First-principles data

BSG (Si30B8O72, B:Si = 4:15), reaction B-O + HCl → B-Cl + H-O of one molecule with one B-O bond, at the top of the reaction barrier for one typical bond of 1.36 Å, first shell of 3 O around the attacked B and 1 B + 1 Si around the departing O, whose bond angle is 149° by r²SCAN+rVV10 (remark: the glass is a bond-switching model; the attacked bond doesn't fully break) => imaginary wavenumber ν̃‡ with the spectator glass atoms fixed 397 1/cm, B···O separation of the attacked centre and the leaving atom 1.54 Å, B(attacked)–Cl(molecule) distance 2.30 Å, d(Cl_molecule–H_transferred) 1.71 Å, leaving O–transferred H separation 1.09 Å